Computed values

* Ac2La4O8IBr (I4/mmm): DFT-HSE06 energy of mixing from AcLa2O4I and AcLa2O4Br in the P4/mmm structure 0.632 meV/atom